Calculated properties

| compound | space group | system | theory | result |
|---|---|---|---|---|
| triclinic ordered CaAs0.25P2.75 | P1, #1 | - | r²SCAN+D4+SOC | volume per atom 21.9 A^3/atom |
| MnFe2Al3 | Cmmm | - | DFT (PBEsol) | D(E) averaged from about 0.4 eV below to about 0.4 eV above EF 0.777 states/eV per atom; polycrystalline shear modulus in the Voigt-Reuss-Hill approximation 76.79 GPa; Hill Young's modulus EH 195.9 GPa; frequency of the highest optical mode at Γ in the computed cell 383.2 1/cm; maximum local spin moment 2.353 μ_B; Poisson's ratio (Hill) 0.276 |
| Pt5Se6Te4 | P3m1 | at 0.5 GPa | HSE06+D3(BJ) | D(E) averaged from about 0.4 eV below to about 0.4 eV above EF 0.240 states/eV per atom |
| tetragonal Al2AgAsTe2 | I-4m2, #119 | - | PET-MAD-S 1.6 (machine-learned potential) | elastic constant C44 25.24 GPa; Poisson's ratio (Hill) 0.317; speed of sound (longitudinal, polycrystalline) 4.072 km s⁻¹; shear sound speed (polycrystalline) 2.110 km s⁻¹; elastic-constant Debye temperature TD 231.6 K |